Calculated properties

Calculations on Zn2Co3La8 [P2/m] with DFT-r2SCAN yield an electrons per atom (filled shells, La 5d) of 2.4, a band centre from the Fermi level (filled shells, La 5d) of -1.46 eV, an electrons per atom (filled shells, La 4f) of 0.2, a band centre from the Fermi level (filled shells, La 4f) of -1.38 eV, an electrons per atom (filled shells, Co 3d) of 7.9 and a band centre from the Fermi level (filled shells, Co 3d) of -1.74 eV.
Calculations on Bi4Ni4ZrHf2 [I-42m] with DFT-r2SCAN yield an electron density of states mass of 1.2 m_e, an effective density of conduction states at 300 K of 3.5e+19 per cm³, a distance to the next conduction band of 0.01 eV, a hole mass of 0.64 m_e, a hole density of states mass of 1.9 m_e and an effective density of valence states at 300 K of 6.4e+19 per cm³.
Calculations on Cu2Mg4La [P4_2/mnm] with DFT-r2SCAN yield a quadrupole coupling size (Mg) of 4.19 MHz, a highest NQR line (Mg) of 1.25 MHz, a field gradient Vzz (Cu) of 2.81 ×10²¹ V/m², a field gradient's asymmetry (Cu) of 0.61, a quadrupole coupling size (Cu) of 14.9 MHz and a highest NQR line (Cu) of 7.93 MHz.
With r²SCAN+U+rVV10, we obtain for MnRe2O8 [C2/m] an electrons per atom (filled shells, Mn 3d) of 5.1, a band centre from the valence band top (filled shells, Mn 3d) of -1.85 eV, an electrons per atom (filled shells, Re 5d) of 3.9, a band centre from the valence band top (filled shells, Re 5d) of -5.68 eV, an electrons per atom (filled shells, O 2p) of 4.7 and a band centre from the valence band top (filled shells, O 2p) of -3.53 eV.
With r²SCAN+U+rVV10, we obtain for Co2KCsBr6 [C2/c] a field gradient Vzz (Cs) of 4.51 ×10²¹ V/m², a field gradient's asymmetry (Cs) of 0.37, a quadrupole coupling size (Cs) of 0.374 MHz, a highest NQR line (Cs) of 0.079 MHz, a field gradient Vzz (K) of -0.74 ×10²¹ V/m² and a field gradient's asymmetry (K) of 0.33.
With r²SCAN+rVV10, we obtain for Ga2GeTe [I-42d] an electron mass (in the ab plane) of 0.055 m_e and an electron mass (along c) of 0.063 m_e.
With DFT-r2SCAN, we obtain for GaCrV [C2/m] a mean Bader charge (V) of 0.54 e, a mean Bader charge (Cr) of -0.01 e and a mean Bader charge (Ga) of -0.53 e.
Calculations on Zn4Pd13Nd6 [Im-3m] with DFT-r2SCAN yield an interband ε2 (3 eV) of 13 and an interband ε2 (5 eV) of 7.1.
Calculations on cubic perovskite YbRbF3 with DFT-r2SCAN yield a mean Bader charge (Rb) of 0.87 e, a mean Bader charge (Yb) of 1.74 e and a mean Bader charge (F) of -0.87 e.
With DFT-r2SCAN, we obtain for Pt4Er5 [Pnma] a states at the Fermi level per eV per atom of its element (Er 5d) of 0.73 and a states at the Fermi level per eV per atom of its element (Pt 5d) of 0.13.
Calculations on Ga2ZnIr2 [P4/mbm] with DFT-r2SCAN yield an electrons per atom (filled shells, Ga 4p) of 2.3 and a band centre from the Fermi level (filled shells, Ga 4p) of -4.53 eV.
With DFT-r2SCAN, we obtain for Ni2CaSi3 [C2/m] a plasma frequency of 3.85 eV, a rms Fermi velocity of 5.88 ×10⁵ m/s, a resistivity times mean free path of 20.3 ×10⁻¹⁶ Ω m², a lowest plasma frequency of 2.00 eV, a highest plasma frequency of 5.64 eV and a resistivity times mean free path along best axis of 9.86 ×10⁻¹⁶ Ω m².
Calculations on InNbTa [I4mm] with DFT-r2SCAN yield a colour CIELAB (L*) of 75, a colour CIELAB (a*) of 1, a colour CIELAB (b*) of -1 and a colour CIELAB (C*) of 2.
Calculations on BaAuIn [P-62m] with DFT-r2SCAN yield a colour CIELAB (L*) of 77, a colour CIELAB (a*) of 5, a colour CIELAB (b*) of 11 and a colour CIELAB (C*) of 12.
With DFT-r2SCAN, we obtain for Sr2ScRhO6 [Fm-3m] a states at the Fermi level of 0.30 per eV per atom.
Calculations on Pu2TlBr6 [P-31m] with r²SCAN+U yield an electrons per atom (filled shells, Br 4p) of 5.3 and a band centre from the valence band top (filled shells, Br 4p) of -4.34 eV.
Calculations on TlCuS2O8 [P-3] with r²SCAN+U yield a sizes of spin moments (with spin-orbit coupling, Cu) of 1.02 μB and a net spin moment (with spin-orbit coupling) of 2.00 μB per formula unit.
With r²SCAN+U, we obtain for Co4B6O13 [I-43m] a distance to the next valence band of its spin of 0.00 eV.
With DFT-r2SCAN, we obtain for Al4PtPd3La2 [P-4m2] an interband ε2 (3 eV) of 5.2 and an interband ε2 (5 eV) of 6.5.
With DFT-r2SCAN, we obtain for In4Ir2La3 [P-6] a mean interband ε2 from 800 to 2500 nm of 32.
With DFT-r2SCAN, we obtain for NaSi2BO6 [C2/c] an electron density of states mass of 0.53 m_e, an effective density of conduction states at 300 K of 9.8e+18 per cm³, a distance to the next conduction band of 2.40 eV, a hole mass of 3.0 m_e, a hole density of states mass of 3.0 m_e and an effective density of valence states at 300 K of 1.3e+20 per cm³.
Calculations on Ir3Gd11Br15 [P6_3/m] with r²SCAN+rVV10 yield a nearest neighbours (Gd–Ir) of 2.68 Å and a nearest neighbours (Gd–Br) of 2.88 Å.
Calculations on Al6PtMg2 [P-3m1] with DFT-r2SCAN yield a states at Fermi level with spin-orbit coupling of 0.32 per eV per atom and a cohesive energy with spin-orbit coupling of 3.61 eV/atom.
Calculations on Ga4Au5 [I4/m] with DFT-r2SCAN yield an absorption of a small sphere in water (400 to 700 nm) of 15 μm²/μm³ and an absorption of a small sphere in water (700 to 1350 nm) of 3.8 μm²/μm³.